Simulation summary

crystal, case, functional, remark, energy of mixing from SnCdO2 and SnMgO2 as such sheets [meV/atom]
ordered SnMg0.5Cd0.5O2, two-dimensional crystal, MACE-MPA-0+D3(BJ) (machine-learned potential), doubtful: the cell and its end members may not have kept one structure, -2.844
Sn4MgCd3O8, sheet, WC, doubtful: it includes the strain energy of another functional's geometry, 3.234